Computed values

Fe₃Co₄Si (I4/mmm, #139) by MS-PBEl => net spin moment 1.9 μB per atom